First-principles data

an optimally tuned hybrid (PBE-based) run on chalcopyrite ZnSiAs2 finished: tuned short-range exact-exchange mixing parameter = 26.5 %, spread of the Wannier function used for tuning = 3.25 Å²
HSE06 hybrid DFT run on BaNb4O10 (space group P1) finished: computed electronic band gap = 0.64 eV
r2SCAN meta-GGA run on MnAu (space group P4/mmm) finished: maximum local moment m_max = 4.21 μB, spontaneous magnetization = 0.00 T, absolute spin polarisation at the Fermi level = 0.00 %, E(lowest non-FM order) − E(FM) = -114 meV per magnetic atom [observed: ordered moment 4.6 μB (CsCl type, tetragonally distorted at room temperature, for Mn, extrapolated to 0 K)]
Eliashberg theory (on r2SCAN's linear response, with PBEsol's spin-orbit correction) run on Pt3Te8 (space group R-3) finished: electron–phonon coupling constant times mean square phonon energy = 55.4 meV², logarithmic average phonon frequency ω_log in r2SCAN, including any spin-orbit correction = 8.9 meV
r2SCAN meta-GGA run on strontium indium phosphide Sr3In2P4 (space group C2/c) finished: max. principal κL (300 K, BTE, r2SCAN) = 1.34 W/(m·K)
r2SCAN meta-GGA run on yttrium gallium oxide Y5Ga2O2 (space group Imma) finished: volume = 22.1 Å3/atom
r2SCAN+rVV10 run on Rb4P2Se9 (space group C2/c) finished: volume = 32.0 Å3/atom
r2SCAN meta-GGA run on zinc-blende ZnPo, (1 0 0) facet finished: surface energy = 0.32 J/m^2
r2SCAN meta-GGA run on ordered In0.5Al0.5N (space group Pmc21), (1 1 0) facet finished: surface energy = 1.73 J/m^2
r2SCAN meta-GGA run on Ag3Al intermetallic (space group R3) finished: current spin polarization (I_maj − I_min)/(I_maj + I_min) = 0.00 %, lowest plasma frequency ωp along any direction = 3.52 eV, plasma frequency maximized over polarization directions = 3.53 eV, ρλ = 29.1 10⁻¹⁶ Ω m², best-axis ρλ product = 29.1 10⁻¹⁶ Ω m², resistivity–mean free path product along the least favorable axis = 29.2 10⁻¹⁶ Ω m²
r2SCAN meta-GGA run on calcium magnesium zinc arsenide CaMgZnAs2 (space group P3m1) finished: net magnetic moment μ = 0.00 μ_B/atom
r2SCAN+rVV10 run on LaSe2 (space group Immm) finished: calculated density = 5.62 g cm⁻³, cohesive energy per atom = 5.18 eV per atom
r2SCAN meta-GGA run on LaPd2Al3 intermetallic (space group P6/mmm), (20-21) facet finished: work function = 3.72 eV
r2SCAN, with independent particles run on yttrium rhodium boride YRh3B2 (space group P6/mmm) finished: extinction coefficient k of the film at 248 nm = 1.94, Re(ñ) of the film at 248 nm = 2.07
HSE06 hybrid DFT run on Tl2SnP2S6 (space group P-3m1) finished: electron Fermi-surface complexity factor calculated with the HSE06 hybrid functional = 1, me* (HSE06, lightest direction) = 0.27 m_0, me* (HSE06, heaviest direction) = 0.38 m_0, minimum vertical separation between the two lowest conduction bands near the CBM (HSE06) = 1.46 eV, assured electron complexity factor (HSE06) = 1, assured m*_DOS,e (HSE06) = 0.29 m_0
Boltzmann equation in r2SCAN+rVV10 run on magnesium manganese telluride MgMnTe2 (space group P-4m2) finished: ratio of coherence conductivity κc to total lattice thermal conductivity κL at 300 K (BTE with the r2SCAN functional) = 0.00 %, mean relative phonon linewidth at 300 K (BTE, r2SCAN) = 1.00 %
r2SCAN+U run on Na2MnGeO4 (space group Pc), (1 0 -2) facet finished: surface energy = 0.87 J/m^2
DFT (PBEsol) run on silver bismuth copper selenide Ag2BiCuSe4 (space group I-4) finished: incompressibility = 59 GPa
HSE06 hybrid DFT run on GePN3 (space group P21) finished: formation energy = -0.21 eV per atom
r2SCAN+rVV10 run on Sc4Rh (space group I4/m) finished: net magnetic moment μ = 0.00 μ_B/atom
r2SCAN+U run on calcium manganese tin oxide CaMnSnO4 (space group Imma) finished: net magnetic moment μ = 0.00 μ_B/atom
r2SCAN meta-GGA run on ordered Hf0.75Ti0.25O2 (space group I-42m) finished: calculated density = 9.04 g cm⁻³, energy above the lowest-energy combination of other phases = 35 meV per atom, cohesive energy per atom = 7.52 eV per atom
r2SCAN+rVV10 run on CdSiSb2 (space group I-42d), (110) surface finished: surface energy = 0.62 J/m^2
HSE06 hybrid DFT run on K2Zn3O4 (space group C2/c) finished: computed electronic band gap = 3.12 eV